DFT results

formula & case & functional & remark & thermochemical threshold energy at 0 K [eV] \\
\hline
gas-phase dissociative ionization e⁻ + ZnMe(dmp) → ZnMe⁺ + dmp + 2 e⁻ & dmp: 3-dimethylaminopropyl & B2GP-PLYP-D3(BJ)//ωB97X-D3(BJ) & not checked against measurements & 10.55 \\
F⁻ + CH2FCH⁺ (rearranged) ion-pair channel of gas-phase CH2FCHF under electron impact & parent molecule: 1,2-difluoroethyl radical & CCSD(T)//ωB97X-D3(BJ) & not checked against measurements & 8.84 \\
gas-phase PF3⁺ formation via e⁻ + Pt(PF3)4 → Pt(PF3)3 + PF3⁺ + 2e⁻ & - & PBE0-D3(BJ)//ωB97X-D3(BJ) & not checked against measurements & 12.54 \\
the gas-phase dissociative electron attachment e⁻ + TaO2Br → TaO2 + Br⁻ & - & B2GP-PLYP-D3(BJ)//ωB97X-D3(BJ) & not checked against measurements & 0.74 \\
gas-phase ion-pair formation e⁻ + Zn(iPr)2 → Zn(iPr)⁻ + iPr⁺ + e⁻ & - & ωB97M-V//ωB97X-D3(BJ) & not checked against measurements & 8.96 \\
gas-phase dissociative electron attachment e⁻ + C2F5CH=CH2 → C2F5 + C2H3⁻ & parent molecule: 3,3,4,4,4-pentafluoro-1-butene & r²SCAN-D4//ωB97X-D3(BJ) & not checked against measurements & 3.70 \\
gas-phase EI fragmentation Cu(OH) + e⁻ → [OH]⁺ + Cu + 2e⁻ & - & ωB97M-V//ωB97X-D3(BJ) & not checked against measurements & 16.12 \\
the gas-phase dissociative ionization e⁻ + Rh(hfac)(CO) → Rh(hfac)⁺ + CO + 2 e⁻ & hfac: hexafluoroacetylacetonato & PBE0-D3(BJ)//ωB97X-D3(BJ) & not checked against measurements & 10.23 \\
F⁺ fragment ion production via e⁻ + SF4 → SF3 + F⁺ + 2e⁻ in the gas phase & - & CCSD(T)//ωB97X-D3(BJ) & not checked against measurements & 21.40 \\
the gas-phase dissociative ionization e⁻ + AsO2Cl → AsO2 + Cl⁺ + 2 e⁻ & - & ωB97M-V//ωB97X-D3(BJ) & not checked against measurements & 15.57 \\
gas-phase dissociative ionization e⁻ + W(vinyl)F5 → WF5 + C2H3⁺ + 2 e⁻ & - & B2GP-PLYP-D3(BJ)//ωB97X-D3(BJ) & not checked against measurements & 11.08 \\
gas-phase ion-pair formation e⁻ + Mo(NtBu)(NMe2)2 → Mo(NtBu)(NMe2)⁺ + NMe2⁻ + e⁻ & - & r²SCAN-D4//ωB97X-D3(BJ) & not checked against measurements; a ground state's spin is unsure & 8.60 \\
the gas-phase dissociative ionization e⁻ + Ti(SiH3)4 → Ti(SiH3)3⁺ (rearranged) + SiH3 + 2 e⁻ & - & r²SCAN-D4//ωB97X-D3(BJ) & not checked against measurements & 7.36 \\
the gas-phase dissociative electron attachment e⁻ + GaMeCl2 → GaCl2 + CH3⁻ & - & PBE0-D3(BJ)//ωB97X-D3(BJ) & not checked against measurements & 3.19 \\
I⁺ fragment ion production via e⁻ + GeBr3I → GeBr3 + I⁺ + 2e⁻ in the gas phase & - & CCSD(T)//ωB97X-D3(BJ) & not checked against measurements & 12.66 \\
electron attachment to an isolated AlF(NH2)2 molecule with dissociation into neutral AlF(NH2) and the NH2⁻ anion & - & ωB97M-V//ωB97X-D3(BJ) & not checked against measurements & 4.02 \\